Computed values

| Formula | Space group | Case | Theory | Remark | Result |
|---|---|---|---|---|---|
| MoPt5 | - | (010) film, about 12 Å thick | r2SCAN meta-GGA | - | density of states within about 0.2 eV of the Fermi level 1.212 states/eV per atom |
| Mg8Ga | I4/mmm | - | WC | doubtful: it includes the strain energy of another functional's geometry | energy of formation -0.03 eV per atom |
| RhPtPdSn | Pmmm | neutral Pt vacancy defect, 32-atom simulation cell | r2SCAN meta-GGA | - | density of states within about 0.4 eV of the Fermi level 0.748 states/eV per atom |
| LiMgWPd9 | I4/mmm | - | DFT (PBEsol) | - | volume 14.5 Å³ per atom |
| FrZnAs | P-6m2 | - | PET-MAD-S 1.6 (machine-learned potential) | - | elastic constant C44 11.00 GPa; Poisson's ratio (Hill average) 0.263; longitudinal speed of sound in a polycrystal 3.143 km/s; transverse speed of sound in a polycrystal 1.783 km/s; elastic Debye temperature 185.6 K |
| Hf2Ti2Ni4SiGe3 | Cm | - | DFT (PBEsol) | doubtful | mean electron mass 0.74 electron masses |
| Al3GaTeSeS2 | Pm | - | TASK | - | mean electron mass 0.59 electron masses |
| V5Cr4 | I4/mmm | (110) surface, 18.4 Å film | DFT (PBEsol) | - | density of states within about 0.2 eV of the Fermi level 1.008 states/eV per atom |
| Ge6Si5C3 | Cm | B substituting for C (next to 4 Ge), 1 in 6 | r2SCAN+SOC | - | density of states within about 0.4 eV of the Fermi level 0.092 states/eV per atom |
| TiTaMn (110) | I4mm | 10.7 Å thick layer | BEEF-vdW | - | work function 4.59 eV |
| SrRuNiO6 (11-20) | P312 | 5.0 Å thick layer | HSE06 hybrid DFT | - | net moment 0.44 μB per atom |
| SrNbO3 | R-3m | - | r2SCAN meta-GGA | - | density of states within about 0.4 eV of the Fermi level 0.241 states/eV per atom |
| AgSbSe3 | C2/m | (100) surface, 13.6 Å film | HSE12s | - | work function 5.52 eV |
| Au2Ni3Sn2 (0001) | R-3m | 13.5 Å thick layer | HSE12s | doubtful: it includes the strain energy of another functional's geometry | surface energy 1.05 J/m² |
| Ba2CdSb2 | Cmc21 | (100) surface, 7.3 Å film | DFT (PBEsol) | - | electron affinity 3.26 eV |
| GaAl2PSb2 (100) | Imm2 | 6.3 Å thick layer | DFT (PBEsol) | - | ionization potential 5.13 eV |